DFT results

Crystal	Theory	Remark	Result
isolated Ni adatom on Al(111) under 1.5% biaxial tensile strain	transition-state theory on RPBE with r2SCAN+rVV10's prefactor	not checked against measurements	hop frequency per pathway in the easiest direction at 25 °C 1.2e+11 s⁻¹
lone As ad-atom directly on GaAs(110), with no layer in between	transition-state theory on r2SCAN+rVV10	this method missed its lab check on barriers; the search for paths was incomplete; a lower route may have been missed	hop frequency per pathway in the easiest direction at 25 °C 1e-05 s⁻¹; hop frequency per pathway in the easiest direction at 100 °C 0.037 s⁻¹; hop frequency per pathway in the easiest direction at 250 °C 420 s⁻¹; hop frequency per pathway in the easiest direction at 400 °C 75000 s⁻¹